We ran the bands' velocities (r2SCAN, with PBEsol's spin-orbit correction) on orthorhombic Y3Pd7Au2 [Cmmm] (spin-orbit: if heavy) and found that its plasma energy in r2SCAN, with any correction for spin-orbit coupling is 3.49 eV.
When monoclinic LaInBiSb [C2/m] (spin-orbit: if heavy) is calculated with the bands' velocities (r2SCAN, with PBEsol's spin-orbit correction), the plasma energy in r2SCAN, with any correction for spin-orbit coupling is 3.11 eV.
When orthorhombic Mo2OsAl4B2 [Cmmm] (spin-orbit: if heavy) is calculated with the bands' velocities (r2SCAN, with PBEsol's spin-orbit correction), the plasma energy in r2SCAN, with any correction for spin-orbit coupling is 2.41 eV.
When K2Ba6Pt3 [P-3m1] (spin-orbit: if heavy) is calculated with the bands' velocities (r2SCAN, with PBEsol's spin-orbit correction), the plasma energy in r2SCAN, with any correction for spin-orbit coupling is 2.48 eV.
We ran the bands' velocities (r2SCAN, with PBEsol's spin-orbit correction) on tetragonal MgHf2ZrN4 [I4/mmm] (spin-orbit: if heavy) and found that its plasma energy in r2SCAN, with any correction for spin-orbit coupling is 5.93 eV.
We ran the bands' velocities (r2SCAN, with PBEsol's spin-orbit correction) on tetragonal AcMg2Al2 [I4/mmm] (spin-orbit: if heavy) and found that its plasma energy in r2SCAN, with any correction for spin-orbit coupling is 3.88 eV.
We ran the bands' velocities (r2SCAN, with PBEsol's spin-orbit correction) on Y4Sb3Te5 [P-42m] and found that its plasma energy in r2SCAN, with any correction for spin-orbit coupling is 4.15 eV.
When rhombohedral Pt2Se3 [R-3m] is calculated with the bands' velocities (r2SCAN, with PBEsol's spin-orbit correction), the plasma energy in r2SCAN, with any correction for spin-orbit coupling is 2.39 eV.